DFT results

At the PBEsol ΔSCF on r²SCAN+rVV10 geometries level, a surface Mo atom (bonded to O and 10 Mo, and to O of the adsorbate; 1.0 Å below the adsorbate-free surface's top heavy atom) beside reacted Hf(OtBu)4 (split into C12H27HfO3 (on O) and C4H9O (on Mo)) on Mo(110) surface with a 1/2 ML (2×1) oxygen overlayer in threefold sites (θ = 0.55 nm⁻²) (remark: its lab check passed, but had no case like this; other products may be lower) shows an EB(Mo 3d5/2) (EF = 0, calibrated to one experimental line) of 228.22 eV and a Mo 3d5/2 relative binding energy (substrate line set to zero) of 0.33 eV. According to PBEsol ΔSCF on r²SCAN+rVV10 geometries, a Mo atom (in Cl2MoO2; bonded to 2 O and 2 Cl, and to 2 O of the surface) of reacted MoO2Cl2 (split into Cl2MoO (on O) and O (on Si)) on Si(111) surface with each topmost Si atom capped by one OH (θ = 0.87 nm⁻²) (remark: its lab check passed, but had no case like this; an idealized termination; its calibration, in a metal, may not carry over; other products may be lower; less sure, as electrons probably drifted into a level that the hole pulls down; less sure for a transition metal in a compound) has an EB(Mo 3d5/2) (adsorbate-free surface E_vac = 0, calibrated to one experimental line) of 234.21 eV.